1. H₃Li₂Pd (space group Immm): DFT (r2SCAN) modulus of rigidity 31 GPa, modulus of elasticity 79 GPa